{"formula": "baddeleyite-type HfO₂", "case": "Oᵢ–Si_Hf, C1-symmetric defect at the 4-fold O site, q = 0", "xc": "HSE06 at r2SCAN's lattice", "d(O–O) at the defect [angstrom]": 1.407, "mean Si–O distance (defect Si to 2 O neighbours) [angstrom]": 1.696}